Calculated properties

Q: What does r2SCAN-D4/SMD//B3LYP-D4 give for the aqueous cleavage of the Si-O bond of Si(OH)3-OSi(OH)3 (a cluster model of SiO2) by acid hydrolysis with H3O⁺ (3 further explicit waters, etchant at 1 mol/L, associative path) (remark: this method missed its lab check; the change with temperature is unreliable; probably too high, as the hydronium must stay beside the bond)?
A: The per-bond log10 TST rate (rate in s⁻¹) for 1 M etchant at T = 80 °C is -1.2 and the per-bond log10 TST rate (rate in s⁻¹) for 1 M etchant at T = 160 °C is -0.5.

Task: estimate the LC-ωPBE-D3(BJ)/SMD//B3LYP-D4 result for Si nitride Si-N bond cleavage by F⁻ (Si(NH2)2F-NHSiH3 cluster, water as solvent) (no further explicit waters, etchant at 1 mol/L, associative path) (remark: this method missed its lab check; the change with temperature is unreliable; with so few waters the separated reactants lie too high, so the etchant seems too reactive; ωB97M-V's Si-N barriers are far below those from measured etch rates).
Answer: per-bond log10 TST rate (rate in s⁻¹) for 1 M etchant at T = 80 °C -7.2

Q: What does LC-ωPBE-D3(BJ)/SMD//B3LYP-D4 give for the aqueous reaction of water with Si(OH)3-NHSiH3 (a model cluster for silicon nitride) that breaks the Si–N bond with the help of H2PO4⁻ (associative attack at 1 molar etchant, with 3 more water molecules included explicitly) (remark: this method missed its lab check; the change with temperature is unreliable; ωB97M-V's Si-N barriers are far below those from measured etch rates)?
A: The per-bond log10 TST rate (rate in s⁻¹) for 1 M etchant at T = 80 °C is 3.3 and the per-bond log10 TST rate (rate in s⁻¹) for 1 M etchant at T = 160 °C is 3.2.

Q: What does ωB97M-V/C-PCM//B3LYP-D4 give for attack by H2O2, with retention of its O–O bond, that ruptures the Mo–O bond of a MoO2(OH)-OMoO2OH cluster representing MoO3 in aqueous medium (3 extra explicit H2O, [etchant] = 1 M, incoming ligand coordinates to the metal first) (remark: this method missed its lab check; the change with temperature is unreliable; the metal has fewer neighbors than in many solids, so may react far more easily than its film; the metal may hold too few waters; ωB97M-V's barriers on metals are below measured ones; forms with a further bridge, which can be much lower, were left out)?
A: The per-bond log10 TST rate (rate in s⁻¹) for 1 M etchant at T = 80 °C is 2.9.

Q: What does PBE0-D3(BJ)/SMD//B3LYP-D4 give for the Si(OSiH3)(SiH3)2-SiH3 + OH⁻ reaction in water (Si-Si cleavage, cluster model of Si under native SiO_x) (associative attack at 1 molar etchant, with 3 more water molecules included explicitly) (remark: this method missed its lab check; the change with temperature is unreliable; rough, as its top isn't a saddle)?
A: The per-bond log10 TST rate (rate in s⁻¹) for 1 M etchant at T = 80 °C is 5.3.

Q: What does ωB97M-V/C-PCM//B3LYP-D4 give for the aqueous cleavage of the Si-O bond of Si(OH)3-OGa(OH)2(H2O) (a cluster model of a silicate of Ga) by H3PO4 (3 further explicit waters, etchant at 1 mol/L, associative path) (remark: this method missed its lab check; the change with temperature is unreliable; the metal has fewer neighbors than in many solids, so may react far more easily than its film; the metal may hold too few waters; forms with a further bridge, which can be much lower, were left out)?
A: The per-bond log10 TST rate (rate in s⁻¹) for 1 M etchant at T = 80 °C is 1.8 and the per-bond log10 TST rate (rate in s⁻¹) for 1 M etchant at T = 160 °C is 2.5.

Task: estimate the ωB97M-V/C-PCM//B3LYP-D4 result for the splitting of the germanium–hydrogen bond of Ge(SiH3)3–H (a cluster mimicking SiGe) by solvent water (pure water, 3 explicit water molecules added, direct reaction, no adduct formed) (remark: this method missed its lab check; the change with temperature is unreliable; ωB97M-V's barriers for Ge and SiGe are far above those from measured etch rates).
Answer: base-10 logarithm of the per-bond Eyring rate (s⁻¹) in neat water at 80 °C -20.8 and base-10 logarithm of the per-bond Eyring rate (s⁻¹) in neat water at 160 °C -15.9

Q: What does PBE0-D3(BJ)/SMD//B3LYP-D4 give for Si-O bond breaking by OH⁻ in the water-solvated Si(OSiH3)2(CH3)-OSiH3 cluster model of a low-permittivity organosilicate (associative attack at 1 molar etchant, with 3 more water molecules included explicitly) (remark: this method missed its lab check; the change with temperature is unreliable)?
A: The per-bond log10 TST rate (rate in s⁻¹) for 1 M etchant at T = 80 °C is 1.5.

Task: estimate the PBE0-D3(BJ)/SMD//B3LYP-D4 result for the scission of the Si-N bond of Si(NH2)3-N(SiH3)2 (a Si3N4 model cluster) by HF2⁻ in aqueous solution (associative attack at 1 molar etchant, with 3 more water molecules included explicitly) (remark: this method missed its lab check; the change with temperature is unreliable; probably overstates the barrier, as another protonated group would leave first; ωB97M-V's Si-N barriers are far below those from measured etch rates).
Answer: per-bond log10 TST rate (rate in s⁻¹) for 1 M etchant at T = 80 °C 0.5

Q: What does ωB97M-V/C-PCM//B3LYP-D4 give for the aqueous cleavage of the Ta-N bond of TaO(OH)2-NHTaO(OH)2 (a cluster model of the oxidised surface of a nitride of Ta) by H2O2 (keeping its O-O bond) (3 further explicit waters, etchant at 1 mol/L, a path on which the metal first binds the new group) (remark: this method missed its lab check; the change with temperature is unreliable; rough, as its top isn't a saddle; the metal has fewer neighbors than in many solids, so may react far more easily than its film; the metal may hold too few waters; ωB97M-V's barriers on metals are below measured ones; forms with a further bridge, which can be much lower, were left out)?
A: The per-bond log10 TST rate (rate in s⁻¹) for 1 M etchant at T = 80 °C is 8.0.

Q: What does LC-ωPBE-D3(BJ)/SMD//B3LYP-D4 give for Ge-O cleavage by aqueous acetic acid in a Ge(OH)3-OGe(OH)3 cluster representing GeO2 (associative attack at 1 molar etchant, with 3 more water molecules included explicitly) (remark: this method missed its lab check; the change with temperature is unreliable)?
A: The per-bond log10 TST rate (rate in s⁻¹) for 1 M etchant at T = 80 °C is 3.4.

Task: estimate the r2SCAN-D4/SMD//B3LYP-D4 result for the aqueous oxidation of the Si-H bond of Si(SiH3)F2-H (a cluster model of silicon) by peracetic acid (3 further explicit waters, etchant at 1 mol/L, multistep oxidation) (remark: this method missed its lab check; the change with temperature is unreliable).
Answer: per-bond log10 TST rate (rate in s⁻¹) for 1 M etchant at T = 80 °C 8.2

Task: estimate the r2SCAN-D4/SMD//B3LYP-D4 result for the aqueous cleavage of the Y-O bond of Y(OH)2(H2O)-OY(OH)2(H2O) (a cluster model of Y2O3) by F⁻ (3 further explicit waters, etchant at 1 mol/L, a path on which the metal first binds the new group) (remark: this method missed its lab check; the change with temperature is unreliable; the metal has fewer neighbors than in many solids, so may react far more easily than its film; the metal may hold too few waters; ωB97M-V's barriers on metals are below measured ones; forms with a further bridge, which can be much lower, were left out).
Answer: per-bond log10 TST rate (rate in s⁻¹) for 1 M etchant at T = 80 °C 3.5

Task: estimate the r2SCAN-D4/SMD//B3LYP-D4 result for the silicon nitride wet-etch step in which aqueous H3O⁺ breaks the Si-N bond of the model cluster Si(NH2)(OH)2-N(SiH3)2 by acid hydrolysis (associative attack at 1 molar etchant, with 3 more water molecules included explicitly) (remark: this method missed its lab check; the change with temperature is unreliable; ωB97M-V's Si-N barriers are far below those from measured etch rates).
Answer: per-bond log10 TST rate (rate in s⁻¹) for 1 M etchant at T = 80 °C 8.4 and per-bond log10 TST rate (rate in s⁻¹) for 1 M etchant at T = 160 °C 7.1

Q: What does r2SCAN-D4/SMD//B3LYP-D4 give for the cleavage of the Si–O bond by aqueous OH⁻ in the Si(OSiH3)(OH)2-OSiH3 cluster model of SiO2 (associative attack at 1 molar etchant, with 3 more water molecules included explicitly) (remark: this method missed its lab check; the change with temperature is unreliable)?
A: The per-bond log10 TST rate (rate in s⁻¹) for 1 M etchant at T = 80 °C is 4.6.

Q: What does r2SCAN-D4/SMD//B3LYP-D4 give for the aqueous cleavage of the Al-N bond of Al(OH)2(H2O)-NHAl(OH)2(H2O) (a cluster model of AlN) by HF2⁻ with NH4⁺ (3 further explicit waters, etchant at 1 mol/L, its parts already together, a path on which the metal first binds the new group) (remark: this method missed its lab check; the change with temperature is unreliable; the metal has fewer neighbors than in many solids, so may react far more easily than its film; the metal may hold too few waters; ωB97M-V's barriers on metals are below measured ones; forms with a further bridge, which can be much lower, were left out)?
A: The log10(k_Eyring/s⁻¹) per bond at 80 °C with 1 mol/L pre-associated etchant is 6.9.